Relaxed structures from a DFT study of interstitial Cu at the P core of the 30° Shockley partial in GaP (F-43m)

They can include metastable forms and reference structures, such as a clean host or a free molecule. Learned potentials proposed many of the starting structures, and made any amorphous part.

The defect in the dipole's cell (CuGa288P288, charge +1), relaxed in r2SCAN:
577
Lattice="20.6184 -18.908 0.9328 19.5518 18.908 -0.8187 0 0 15.4207" pbc="T T T"
P 12.017 9.047 -0.342
Ga 27.622 9.825 -0.275
P 16.538 5.898 -0.174
Ga 25.443 6.669 -0.196
P 18.741 9.033 -0.155
P 25.412 9.028 -0.2
Ga 14.264 9.827 -0.222
P 14.286 12.19 -0.197
P 21.075 2.742 -0.066
Ga 16.614 3.544 -0.11
Ga 23.292 3.529 -0.091
P 23.225 5.887 -0.144
Ga 18.772 6.676 -0.142
Ga 20.969 9.812 -0.15
P 20.966 12.172 -0.116
Ga 16.529 12.97 -0.125
Ga 23.186 12.951 -0.144
P 23.203 15.313 -0.071
Ga 14.665 0.397 0.038
Ga 21.187 0.384 0.045
P 16.59 15.331 -0.041
Ga 18.829 16.132 -0.016
P 12.513 -0.45 0.081
Ga 25.829 -2.746 0.23
Ga 12.502 -2.821 0.268
P 28.168 -6.667 0.388
Ga 10.315 -6.063 0.45
P 30.427 -3.449 0.389
Ga 30.408 -5.833 0.481
P 10.344 -3.74 0.45
P 8.068 -6.738 0.572
Ga 5.856 -2.817 0.685
Ga 32.694 -2.701 0.827
P 5.897 -0.432 0.798
Ga 3.742 0.42 0.92
P 39.64 -0.408 1.061
Ga 37.435 0.396 1.119
P 4.035 2.771 1.146
P 32.869 -0.356 1.229
Ga 6.282 3.563 1.18
P 6.372 5.916 1.312
Ga 33.164 3.602 1.442
P 9.268 -0.656 1.516
P 33.2 5.952 1.477
Ga 8.623 6.675 1.482
P 11.008 2.71 1.611
P 30.953 2.886 1.609
Ga 28.76 6.727 1.611
P 28.744 9.075 1.632
Ga 10.895 9.864 1.558
P 13.162 5.891 1.661
P 26.561 5.901 1.724
Ga 15.411 6.68 1.741
P 15.387 9.04 1.719
Ga 24.301 9.806 1.737
P 17.731 2.746 1.841
P 24.409 2.746 1.84
Ga 13.291 3.538 1.752
Ga 26.618 3.538 1.777
P 19.888 5.888 1.794
Ga 22.113 6.669 1.784
P 22.08 9.028 1.774
Ga 17.625 9.82 1.771
P 17.636 12.181 1.805
P 24.291 12.166 1.767
Ga 19.866 12.966 1.823
P 28.888 -0.392 1.883
Ga 24.539 0.387 1.937
Ga 19.958 3.531 1.85
P 19.913 15.329 1.904
Ga 22.137 16.126 1.886
P 15.661 -0.402 2.029
P 22.327 -0.404 1.973
Ga 11.412 0.293 1.966
Ga 17.874 0.391 1.99
P 18.009 -16.143 2.122
Ga 20.229 -15.343 2.09
P 20.236 -3.544 2.106
Ga 15.786 -2.763 2.13
Ga 22.461 -2.76 2.109
P 20.293 -12.983 2.165
Ga 15.862 -12.183 2.221
Ga 22.52 -12.194 2.174
P 15.868 -9.827 2.244
P 22.548 -9.834 2.202
Ga 18.088 -9.045 2.202
Ga 24.782 -9.049 2.245
P 18.068 -6.686 2.185
P 24.778 -6.689 2.219
Ga 20.292 -5.903 2.171
P 13.578 -3.564 2.216
P 26.974 -3.536 2.198
Ga 29.206 -2.709 2.239
Ga 30.941 0.627 2.242
Cu 9.093 1.473 2.247
Ga 13.615 -5.927 2.26
Ga 27.014 -5.895 2.289
Ga 9.178 -2.931 2.318
P 29.277 -9.858 2.391
Ga 11.419 -9.078 2.37
P 11.405 -6.725 2.397
P 31.533 -6.666 2.443
Ga 6.953 -5.972 2.515
P 6.96 -3.612 2.571
Ga 33.786 -5.91 2.653
P 33.838 -3.549 2.736
Ga 6.96 0.387 2.702
Ga 36.102 -2.778 2.828
P 2.73 -0.409 2.863
Ga 0.528 0.403 2.918
P 36.337 -0.419 3.029
Ga 34.144 0.362 3.126
P 7.418 2.758 3.135
P 34.248 2.753 3.326
Ga 32.097 6.72 3.424
Ga 9.87 3.534 3.545
Ga 29.887 3.694 3.548
P 9.77 5.879 3.457
P 29.859 6.019 3.539
P 12.018 9.051 3.514
Ga 12.03 6.678 3.568
Ga 14.263 9.832 3.636
Ga 27.633 9.829 3.578
P 14.37 2.736 3.724
P 27.729 2.756 3.697
P 16.533 5.89 3.684
P 23.232 5.89 3.71
Ga 18.769 6.673 3.714
Ga 25.45 6.679 3.657
P 18.742 9.032 3.7
P 25.418 9.038 3.654
Ga 20.971 9.814 3.706
P 14.279 12.197 3.662
P 20.976 12.177 3.739
Ga 16.521 12.972 3.735
Ga 23.199 12.959 3.713
Ga 27.804 0.373 3.827
P 21.08 2.744 3.787
Ga 16.611 3.533 3.754
Ga 23.295 3.53 3.762
P 16.573 15.332 3.824
P 23.24 15.325 3.785
Ga 18.81 16.13 3.845
P 19.01 -0.403 3.909
P 25.608 -0.405 3.904
Ga 14.502 0.383 3.935
Ga 21.217 0.387 3.891
P 21.329 -16.139 4.013
Ga 23.562 -15.335 4.023
Ga 19.12 -2.761 4.024
P 12.257 -0.43 4.047
Ga 16.901 -15.349 4.066
P 16.96 -12.984 4.133
P 23.635 -12.978 4.106
Ga 19.18 -12.195 4.1
P 19.198 -9.833 4.127
Ga 21.424 -9.048 4.126
P 21.411 -6.688 4.107
Ga 16.956 -5.909 4.114
Ga 23.642 -5.907 4.132
P 16.905 -3.55 4.054
P 23.589 -3.549 4.059
Ga 12.452 -2.788 4.137
Ga 25.819 -2.755 4.092
Ga 25.872 -12.194 4.169
P 25.914 -9.83 4.188
Ga 14.759 -9.054 4.183
P 14.74 -6.698 4.173
P 28.172 -6.665 4.242
P 30.441 -3.445 4.239
P 12.547 -9.844 4.266
Ga 28.156 -9.04 4.293
Ga 10.262 -5.91 4.314
Ga 30.413 -5.831 4.334
P 10.227 -3.509 4.33
P 8.062 -6.721 4.428
Ga 5.915 -2.819 4.552
Ga 32.731 -2.733 4.67
P 6.126 -0.444 4.708
Ga 31.01 0.624 4.723
Ga 3.89 0.4 4.778
P 39.577 -0.408 4.934
Ga 37.375 0.398 5.002
P 4.08 2.762 5.007
P 33.06 -0.413 5.074
Ga 6.323 3.557 5.137
P 6.39 5.914 5.168
Ga 33.185 3.608 5.277
P 33.208 5.956 5.332
P 30.989 2.869 5.426
Ga 8.638 6.678 5.366
Ga 10.896 9.868 5.417
P 10.968 2.682 5.534
P 13.157 5.883 5.524
Ga 28.755 6.734 5.49
P 28.742 9.079 5.495
Ga 13.221 3.52 5.616
Ga 26.609 3.542 5.613
P 19.89 5.888 5.648
P 26.557 5.904 5.579
Ga 15.404 6.674 5.597
Ga 22.115 6.668 5.637
P 15.385 9.036 5.573
P 22.08 9.026 5.629
Ga 17.624 9.817 5.625
Ga 24.3 9.803 5.593
P 24.288 12.16 5.628
P 29.067 -0.342 5.728
P 17.739 2.746 5.697
P 24.402 2.746 5.696
Ga 19.963 3.531 5.705
P 17.638 12.178 5.657
Ga 19.868 12.966 5.675
Ga 22.14 16.13 5.732
P 15.685 -0.409 5.833
P 22.305 -0.407 5.843
Ga 17.89 0.391 5.813
Ga 24.508 0.387 5.817
P 19.917 15.328 5.75
Ga 20.217 -15.34 5.949
P 17.995 -16.142 5.981
P 20.289 -12.98 6.021
Ga 22.516 -12.187 6.033
P 18.067 -6.686 6.046
Ga 20.29 -5.904 6.029
P 13.582 -3.573 6.044
P 20.233 -3.546 5.967
Ga 15.788 -2.768 5.971
Ga 22.456 -2.762 5.968
Ga 11.174 0.358 6.041
Ga 15.868 -12.181 6.076
P 15.869 -9.825 6.104
P 22.548 -9.827 6.057
Ga 18.089 -9.044 6.06
Ga 24.784 -9.042 6.103
P 24.785 -6.68 6.074
Ga 13.62 -5.933 6.102
Ga 27.024 -5.883 6.143
P 26.997 -3.518 6.05
Ga 29.235 -2.677 6.087
P 29.28 -9.857 6.246
Ga 11.419 -9.083 6.193
P 11.409 -6.731 6.19
P 31.531 -6.663 6.301
Ga 6.95 -5.981 6.382
Ga 9.154 -2.891 6.377
Ga 33.782 -5.906 6.519
P 6.949 -3.631 6.464
P 33.826 -3.544 6.615
Ga 36.086 -2.765 6.695
P 2.741 -0.405 6.673
Ga 0.541 0.405 6.734
Ga 7.081 0.416 6.72
P 36.267 -0.402 6.926
Ga 34.056 0.421 7.048
P 7.471 2.739 7.036
P 9.154 -0.596 7.062
P 34.235 2.785 7.193
P 9.769 5.856 7.322
Ga 32.089 6.724 7.278
Ga 9.765 3.479 7.368
Ga 29.894 3.591 7.383
P 29.874 5.95 7.385
Ga 12.016 6.676 7.423
P 12.017 9.05 7.369
Ga 27.622 9.824 7.436
P 27.711 2.772 7.542
P 16.539 5.898 7.539
Ga 25.443 6.669 7.515
P 25.412 9.027 7.511
Ga 14.264 9.828 7.49
P 14.286 12.191 7.514
Ga 27.882 0.42 7.62
P 14.386 2.743 7.566
P 21.076 2.741 7.646
Ga 16.612 3.543 7.605
Ga 23.293 3.529 7.62
P 23.225 5.887 7.567
Ga 18.772 6.676 7.569
P 18.742 9.034 7.556
Ga 20.97 9.814 7.561
P 20.968 12.174 7.595
Ga 16.528 12.971 7.587
Ga 23.188 12.955 7.569
P 23.209 15.316 7.642
P 25.669 -0.393 7.73
P 16.589 15.331 7.67
Ga 18.827 16.132 7.697
P 12.477 -0.443 7.841
P 18.973 -0.401 7.773
Ga 14.635 0.396 7.76
Ga 21.188 0.384 7.755
P 21.333 -16.138 7.859
Ga 16.9 -15.345 7.928
Ga 23.567 -15.337 7.874
P 16.89 -3.546 7.912
P 23.599 -3.543 7.912
Ga 19.107 -2.759 7.881
Ga 25.829 -2.746 7.94
P 16.96 -12.982 7.991
P 23.639 -12.978 7.955
Ga 19.18 -12.193 7.958
Ga 25.878 -12.198 8.027
P 19.201 -9.832 7.983
P 25.914 -9.833 8.042
Ga 14.749 -9.052 8.039
Ga 21.427 -9.046 7.983
P 14.726 -6.693 8.031
P 21.417 -6.686 7.962
Ga 16.945 -5.906 7.972
Ga 23.648 -5.902 7.986
Ga 12.496 -2.813 7.984
P 12.528 -9.827 8.121
Ga 28.157 -9.042 8.149
P 28.168 -6.667 8.099
P 30.426 -3.448 8.099
Ga 10.316 -6.064 8.16
Ga 30.408 -5.832 8.192
P 10.347 -3.746 8.163
P 8.071 -6.741 8.284
Ga 5.859 -2.795 8.405
Ga 32.694 -2.7 8.538
P 5.9 -0.415 8.552
Ga 3.752 0.427 8.649
P 39.634 -0.408 8.778
Ga 37.431 0.397 8.832
P 32.868 -0.356 8.939
P 4.055 2.775 8.868
Ga 6.32 3.551 8.946
P 6.383 5.91 9.032
Ga 33.163 3.603 9.152
P 33.2 5.952 9.187
Ga 8.636 6.672 9.214
P 9.216 -0.602 9.327
P 10.993 2.7 9.341
P 30.953 2.886 9.319
Ga 28.76 6.726 9.321
P 28.744 9.073 9.342
Ga 10.895 9.865 9.271
Ga 13.223 3.537 9.449
P 13.166 5.896 9.372
P 26.561 5.9 9.434
P 15.388 9.042 9.429
Ga 24.302 9.808 9.447
Ga 26.618 3.537 9.487
P 19.888 5.888 9.504
Ga 15.408 6.682 9.451
Ga 22.113 6.67 9.495
P 22.081 9.029 9.485
Ga 17.625 9.822 9.481
P 17.637 12.182 9.516
P 24.295 12.167 9.477
Ga 19.867 12.968 9.533
P 28.888 -0.392 9.593
Ga 24.541 0.387 9.647
P 17.732 2.747 9.554
P 24.409 2.746 9.551
Ga 19.957 3.531 9.562
P 19.915 15.33 9.615
Ga 22.14 16.128 9.597
P 15.659 -0.401 9.737
P 22.329 -0.404 9.682
Ga 11.31 0.373 9.693
Ga 17.871 0.392 9.698
P 18.007 -16.143 9.832
Ga 20.227 -15.342 9.802
P 20.237 -3.545 9.816
Ga 15.784 -2.761 9.84
Ga 22.461 -2.76 9.819
P 20.292 -12.982 9.876
Ga 15.862 -12.184 9.931
Ga 22.52 -12.193 9.888
P 22.548 -9.833 9.913
Ga 18.087 -9.045 9.912
P 18.069 -6.687 9.896
P 24.778 -6.687 9.93
Ga 20.292 -5.903 9.881
P 13.578 -3.564 9.926
P 26.974 -3.535 9.909
Ga 29.206 -2.709 9.95
P 15.868 -9.828 9.954
Ga 24.781 -9.048 9.958
Ga 13.615 -5.926 9.97
Ga 27.014 -5.894 10
Ga 9.19 -2.894 10.014
Ga 30.941 0.628 9.952
P 29.279 -9.859 10.103
Ga 11.42 -9.081 10.08
P 11.408 -6.729 10.105
P 31.533 -6.665 10.154
Ga 6.957 -5.965 10.223
P 6.976 -3.611 10.276
Ga 7.215 0.39 10.35
Ga 33.786 -5.909 10.364
P 33.837 -3.548 10.447
Ga 36.101 -2.777 10.539
P 2.727 -0.409 10.577
Ga 0.528 0.404 10.632
P 36.334 -0.419 10.741
Ga 34.142 0.362 10.837
P 7.5 2.71 10.849
P 34.246 2.753 11.037
Ga 32.097 6.72 11.135
Ga 9.778 3.455 11.184
P 9.776 5.841 11.168
P 29.859 6.019 11.25
P 12.017 9.047 11.224
Ga 29.887 3.695 11.259
Ga 12.016 6.671 11.271
Ga 14.261 9.831 11.345
Ga 27.633 9.829 11.287
P 14.359 2.744 11.415
P 27.729 2.756 11.408
P 16.533 5.891 11.393
P 23.232 5.89 11.42
Ga 18.768 6.673 11.424
Ga 25.45 6.679 11.367
P 18.743 9.033 11.41
P 25.418 9.038 11.364
Ga 20.972 9.817 11.416
P 14.278 12.196 11.372
P 20.98 12.18 11.448
Ga 16.521 12.971 11.445
Ga 23.204 12.965 11.421
Ga 27.804 0.373 11.537
P 21.08 2.744 11.497
Ga 16.598 3.533 11.46
Ga 23.295 3.53 11.472
P 16.573 15.332 11.534
P 23.255 15.332 11.491
P 19.013 -0.403 11.615
P 25.607 -0.405 11.614
Ga 14.492 0.393 11.633
Ga 21.219 0.387 11.599
Ga 18.81 16.129 11.554
P 21.328 -16.137 11.722
Ga 23.563 -15.336 11.734
Ga 19.12 -2.76 11.734
P 12.25 -0.421 11.726
Ga 16.899 -15.348 11.776
P 16.959 -12.984 11.843
P 23.637 -12.978 11.817
Ga 19.179 -12.194 11.81
P 19.197 -9.832 11.837
Ga 21.424 -9.047 11.836
P 21.411 -6.687 11.818
Ga 16.956 -5.909 11.824
Ga 23.642 -5.905 11.842
P 16.906 -3.551 11.763
P 23.589 -3.548 11.77
Ga 12.447 -2.778 11.84
Ga 25.819 -2.754 11.803
Ga 25.877 -12.194 11.881
P 25.914 -9.829 11.898
Ga 14.759 -9.055 11.893
P 14.741 -6.699 11.882
P 30.441 -3.444 11.95
P 12.546 -9.844 11.977
Ga 28.157 -9.038 12.002
P 28.171 -6.664 11.953
Ga 10.264 -5.913 12.02
Ga 30.413 -5.83 12.044
P 10.23 -3.521 12.024
P 8.063 -6.723 12.136
Ga 5.931 -2.793 12.247
P 6.181 -0.422 12.348
Ga 32.73 -2.732 12.38
Ga 31.009 0.624 12.434
Ga 3.933 0.398 12.462
P 39.574 -0.409 12.644
Ga 37.374 0.399 12.713
P 4.084 2.76 12.711
P 33.059 -0.413 12.785
Ga 6.337 3.535 12.763
P 6.391 5.9 12.873
Ga 33.185 3.608 12.988
P 33.207 5.956 13.044
Ga 8.637 6.674 13.049
P 30.989 2.87 13.137
Ga 10.895 9.866 13.123
P 10.951 2.68 13.207
P 13.155 5.881 13.228
Ga 28.755 6.735 13.201
P 28.742 9.08 13.206
Ga 13.202 3.518 13.305
Ga 26.609 3.542 13.323
P 26.557 5.904 13.289
Ga 15.401 6.673 13.304
Ga 22.114 6.668 13.347
P 15.385 9.035 13.282
P 22.08 9.027 13.339
Ga 17.624 9.817 13.334
Ga 24.301 9.803 13.303
P 24.289 12.161 13.337
P 29.066 -0.341 13.439
P 17.736 2.747 13.402
P 24.402 2.746 13.407
Ga 19.961 3.531 13.414
P 19.89 5.888 13.357
P 17.639 12.178 13.366
Ga 19.869 12.966 13.383
Ga 22.145 16.13 13.433
P 15.692 -0.407 13.526
Ga 17.894 0.391 13.517
Ga 24.508 0.387 13.528
P 19.921 15.328 13.458
P 22.305 -0.406 13.554
P 17.992 -16.141 13.69
Ga 20.214 -15.34 13.656
P 20.287 -12.98 13.73
Ga 22.515 -12.186 13.74
Ga 20.29 -5.904 13.74
P 13.582 -3.573 13.746
P 20.233 -3.546 13.677
Ga 15.788 -2.766 13.678
Ga 22.456 -2.762 13.678
Ga 11.197 0.37 13.71
Ga 15.867 -12.18 13.786
P 15.869 -9.824 13.814
P 22.548 -9.826 13.767
Ga 18.088 -9.044 13.771
Ga 24.783 -9.04 13.811
P 18.067 -6.686 13.756
P 24.784 -6.678 13.784
Ga 13.62 -5.933 13.81
P 26.996 -3.517 13.761
Ga 29.235 -2.677 13.798
Ga 11.419 -9.081 13.905
P 11.409 -6.73 13.9
Ga 27.024 -5.882 13.853
P 29.28 -9.858 13.953
P 31.531 -6.664 14.011
Ga 6.95 -5.98 14.087
Ga 9.162 -2.908 14.062
Ga 33.782 -5.907 14.229
P 6.952 -3.629 14.163
P 33.826 -3.545 14.325
Ga 36.086 -2.766 14.405
P 2.755 -0.405 14.357
Ga 0.55 0.404 14.435
Ga 7.102 0.408 14.386
P 36.267 -0.403 14.637
P 9.188 -0.604 14.703
P 7.461 2.739 14.721
Ga 34.056 0.421 14.759
P 34.235 2.785 14.904
Ga 9.751 3.495 15.025
P 9.766 5.864 15.02
Ga 32.089 6.725 14.989
Ga 29.894 3.591 15.093
P 29.874 5.95 15.096
Ga 12.016 6.673 15.124
Ga 27.881 0.42 15.33
P 14.384 2.74 15.261
P 27.711 2.773 15.253
P 25.668 -0.393 15.441
P 18.972 -0.401 15.482
P 21.33 -16.139 15.564
Ga 16.9 -15.345 15.639
Ga 23.56 -15.338 15.566
P 16.889 -3.545 15.621
P 23.598 -3.543 15.622
Ga 19.107 -2.758 15.591
P 16.96 -12.982 15.701
P 23.637 -12.98 15.66
Ga 19.18 -12.193 15.668
Ga 25.876 -12.197 15.72
P 19.201 -9.832 15.693
P 25.913 -9.833 15.748
Ga 14.749 -9.052 15.75
Ga 21.427 -9.046 15.692
P 14.726 -6.692 15.741
P 21.416 -6.686 15.673
Ga 16.945 -5.906 15.682
Ga 23.647 -5.902 15.696
P 12.527 -9.825 15.833
Ga 28.155 -9.043 15.854
